Simulation summary

Sn3CdTe4 [#65] by r2SCAN -> V/N 31.2 Å3/atom